compound  symmetry  functional  remark  formation energy [eV per atom]
YAuAg  Cmcm  r2SCAN+rVV10  -  -0.66
TaAsO<sub>5</sub>  P4/nmm  MACE-MPA-0 (machine-learned potential)  -  -2.19
AgY<sub>2</sub>  P4/mmm  PET-MAD-S 1.6 (machine-learned potential)  -  -0.20
LiZrIrPb  F-43m  WC  -  -0.52
MgScAg<sub>4</sub>  F-43m  r2SCAN-L  -  -0.07
Na<sub>5</sub>CuSbAs  R3m  GGA-PBEsol  -  -0.33
Hf1 Mo1 Se3 Te1  P3m1, No. 156  rSCAN  doubtful: it includes the strain energy of another functional's geometry  -0.81
HfTiZn  P4/nmm  r2SCAN+SOC  -  -0.19